Calculated properties

Calculations on the point defect Sb_P in c-boron phosphide (neutral charge state) with PBEsol (partly with r2SCAN force constants) + T-matrix and Boltzmann transport (remark: the same calculation in r2SCAN missed its lab check) yield a κ_L at 300 K with 1 × 10¹⁷ defects/cm³ of 488 W/(m K), a lattice thermal conductivity at 300 K for a defect concentration of 1 × 10¹⁸ cm⁻³ of 446 W/(m K), a k_L (300 K, defect conc. 1e19 cm⁻³) of 322 W/(m K), a phononic thermal conductivity at 300 K with 1 × 10²⁰ defects per cubic centimeter of 153 W/(m K) and a phonon thermal conductivity at 300 K and a defect density of 1 × 10²¹ cm⁻³ of 47.5 W/(m K).
With HSE06 (partly with r2SCAN force constants) + T-matrix and Boltzmann transport, we obtain for P on O's site in bixbyite In2O3 (space group Ia-3) (charge +5, P relaxed off the site, like an interstitial beside a vacancy, no free-carrier scattering, 1e20 defects/cm³) (remark: the same calculation in r2SCAN missed its lab check on dopants that give free carriers; the defect's scattering is probably a little low; may not be converged in the phonon mesh; rough, as an atom is too loosely held to be harmonic) a k_L (T = 300 K, boundary scattering length 20 nm) of 2.66 W/(m K), a k_L (T = 300 K, boundary scattering length 100 nm) of 3.33 W/(m K) and a k_L (T = 300 K, boundary scattering length 1000 nm) of 4.33 W/(m K).
Calculations on the point defect N_Si in silicon (Si) (uncharged, unpaired electrons: 1, N shifted off its ideal site, 1E20 defects per cm³) with PBEsol (partly with r2SCAN force constants) + T-matrix and Boltzmann transport (remark: the same calculation in r2SCAN missed its lab check; leaves out scattering by the defect's spin or reorientation; from a small supercell, whose images affect the defect strongly; sensitive to a small gap between the defect's levels) yield a k_L (T = 300 K, boundary scattering length 20 nm) of 11.1 W/(m K), a k_L (T = 300 K, boundary scattering length 100 nm) of 19.9 W/(m K) and a k_L (T = 300 K, boundary scattering length 1000 nm) of 32.9 W/(m K).
Calculations on the point defect B_P in indium phosphide (InP) (charge state -2, free-carrier scattering neglected, defect concentration 1 × 10²⁰ cm⁻³) with r2SCAN + T-matrix and Boltzmann transport (remark: this method missed its lab check on dopants that give free carriers; the defect's scattering is probably a little low) yield a lattice thermal conductivity κ_L at 300 K including only the force-constant perturbation of the defect of 38.2 W/(m K).
With r2SCAN + T-matrix and Boltzmann transport, we obtain for Li on Sn's site in rutile SnO2 (space group P42/mnm) (charge -3, no free-carrier scattering, 1e20 defects/cm³, averaged over directions) (remark: this method missed its lab check on dopants that give free carriers) a lattice thermal conductivity at 300 K with defect scattering from the mass difference only of 39.7 W/(m K).
With HSE06 (partly with r2SCAN force constants) + T-matrix and Boltzmann transport, we obtain for the point defect Rh_C in 4H-silicon carbide (space group No. 186) (4H, C(k) site, q = +1, defect concentration 1×10²⁰ cm⁻³, free-carrier scattering neglected, directionally averaged) (remark: the same calculation in r2SCAN missed its lab check on dopants that give free carriers; from a small supercell, whose images affect the defect strongly) a lattice thermal conductivity at 300 K with defect scattering from the mass difference only of 175 W/(m K).
Calculations on the point defect As_Al in corundum (alumina) (+2 charge state, 1 × 10²⁰ defects per cm³, excluding scattering by free carriers, isotropic average) with HSE06 (partly with r2SCAN force constants) + T-matrix and Boltzmann transport (remark: the same calculation in r2SCAN missed its lab check on dopants that give free carriers; the defect's scattering is probably a little low) yield a lattice thermal conductivity κ_L at 300 K including only the force-constant perturbation of the defect of 34.6 W/(m K).
Calculations on the point defect B_Sb in aluminum antimonide (AlSb) (charge state -2, free-carrier scattering neglected) with HSE06 (partly with r2SCAN force constants) + T-matrix and Boltzmann transport (remark: the same calculation in r2SCAN missed its lab check on dopants that give free carriers; the defect's scattering is probably a little low) yield a κ_L at 300 K with 1 × 10¹⁷ defects/cm³ of 68.3 W/(m K), a lattice thermal conductivity at 300 K for a defect concentration of 1 × 10¹⁸ cm⁻³ of 65.7 W/(m K), a k_L (300 K, defect conc. 1e19 cm⁻³) of 52.3 W/(m K), a phononic thermal conductivity at 300 K with 1 × 10²⁰ defects per cubic centimeter of 28.0 W/(m K) and a phonon thermal conductivity at 300 K and a defect density of 1 × 10²¹ cm⁻³ of 10.4 W/(m K).
Calculations on the point defect Taᵢ in aluminum nitride (AlN) (q = +5, without phonon-carrier scattering, orientational average) with HSE06 (partly with r2SCAN force constants) + T-matrix and Boltzmann transport (remark: the same calculation in r2SCAN missed its lab check on dopants that give free carriers; the defect's scattering is probably a little low) yield a κ_L at 300 K with 1 × 10¹⁷ defects/cm³ of 337 W/(m K), a lattice thermal conductivity at 300 K for a defect concentration of 1 × 10¹⁸ cm⁻³ of 313 W/(m K), a k_L (300 K, defect conc. 1e19 cm⁻³) of 211 W/(m K) and a phononic thermal conductivity at 300 K with 1 × 10²⁰ defects per cubic centimeter of 71.0 W/(m K).
With HSE06 (partly with r2SCAN force constants) + T-matrix and Boltzmann transport, we obtain for Bi on Zn's site in wurtzite ZnO (space group P63mc) (charge +1, no free-carrier scattering, 1e20 defects/cm³, averaged over directions) (remark: the same calculation in r2SCAN missed its lab check on dopants that give free carriers; the defect's scattering is probably a little low) a k_L (T = 300 K, boundary scattering length 20 nm) of 8.78 W/(m K), a k_L (T = 300 K, boundary scattering length 100 nm) of 14.5 W/(m K) and a k_L (T = 300 K, boundary scattering length 1000 nm) of 19.4 W/(m K).
Calculations on the point defect P_Hf in m-hafnium oxide (charge +1, P relaxed off the site, no free-carrier scattering, 1e20 defects/cm³, axes a < b < c) with PBEsol (partly with r2SCAN force constants) + T-matrix and Boltzmann transport (remark: the same calculation in r2SCAN missed its lab check on dopants that give free carriers; the defect's scattering is probably a little low; the host's anharmonic force constants fit less well than usual) yield a lattice thermal conductivity along the a axis at 300 K of 8.78 W/(m K), a κ_L along b at 300 K of 9.84 W/(m K) and a κ_ph (⊥ ab, T = 300 K) of 7.84 W/(m K).
Calculations on Ga on Si's site in β-Si3N4 (space group P63/m) (charge -1, no free-carrier scattering, 1e20 defects/cm³) with HSE06 (partly with r2SCAN force constants) + T-matrix and Boltzmann transport (remark: the same calculation in r2SCAN missed its lab check on dopants that give free carriers; the defect's scattering is probably a little low; this method makes the pure crystal's conductivity far too high) yield a κ_L (⊥ c, 300 K) of 74.3 W/(m K) and a lattice contribution to the thermal conductivity in the c direction at 300 K of 133 W/(m K).